{"formula": "CaMgHf2O6", "sg": "Imm2", "xc": "r²SCAN+D3(BJ)-ATM", "hole conductivity effective mass (directional harmonic mean) [m_e]": 1.068}
{"formula": "ordered Ge0.75Si0.25", "sg": "P-4m2", "case": "+3% axial strain in the [001] direction", "xc": "Tersoff (force field)", "elastic strain energy [meV atom⁻¹]": 6.839, "uniaxial stress (+ tensile, − compressive) [GPa]": 3.349}
{"formula": "Pd2Cd3", "sg": "P-3m1", "xc": "r2SCAN", "volume per atom [Å³ per atom]": 20}
{"formula": "BaNiCu2", "sg": "R-3m", "xc": "PBEsol", "remark": "without LO-TO splitting", "highest Γ-point phonon frequency [cm^-1]": 245}